Simulation summary

Formula & Space group & System & Method & Total magnetic moment per atom [Bohr magnetons per atom] \\
\hline
intermetallic MnAgCuAl & F$\bar{4}$3m & (001) plane strained biaxially by +2% & HSE06 & 1.05 \\